[r²SCAN's bands fitted to HSE06's (with spin-orbit coupling)] ordered ZnSb₀.₅As₀.₅ (P2₁2₁2₁), temperature: 600, bands: hse06, carriers: electrons, doping: 19: band gap of the bands used, in HSE06 with spin-orbit coupling = 0.48 eV
[r²SCAN's bands fitted to HSE06's (with spin-orbit coupling)] Cu₂WTe₄ (copper tungsten telluride) (I4̄2m), temperature: 600, bands: hse06, carriers: holes, doping: 19: band gap of the bands used, in HSE06 with spin-orbit coupling = 1.05 eV
[r²SCAN's bands fitted to HSE06's (with spin-orbit coupling)] SrSn4Te5 (I4), temperature: 600, bands: hse06, carriers: holes, doping: 19: band gap of the bands used, in HSE06 with spin-orbit coupling = 0.82 eV
[r²SCAN's bands fitted to HSE06's (with spin-orbit coupling)] Zn₂AuAlTe₄ (zinc gold aluminum telluride) (I4̄2m), temperature: 600, bands: hse06, carriers: holes, doping: 19: band gap of the bands used, in HSE06 with spin-orbit coupling = 1.46 eV
[r²SCAN's bands fitted to HSE06's (with spin-orbit coupling)] Sc3 Se4 Te2 Tl3 (C2/m), temperature: 900, bands: hse06, carriers: electrons, doping: 19: band gap of the bands used, in HSE06 with spin-orbit coupling = 0.85 eV
[r²SCAN's bands fitted to HSE06's (with spin-orbit coupling)] Cu2ZnSiSe2S2 (C2): band gap of the bands used, in HSE06 with spin-orbit coupling = 2.03 eV
[r²SCAN's bands fitted to HSE06's (with spin-orbit coupling)] ordered Hg₀.₅Cd₀.₂₅Zn₀.₂₅S (I4̄2m), temperature: 600, bands: hse06, carriers: holes, doping: 19: band gap of the bands used, in HSE06 with spin-orbit coupling = 1.42 eV
[r²SCAN's bands fitted to HSE06's (with spin-orbit coupling)] ordered Hg₀.₅Zn₀.₅As₂ (P4₁), temperature: 600, bands: hse06, carriers: electrons, doping: 19: band gap of the bands used, in HSE06 with spin-orbit coupling = 1.08 eV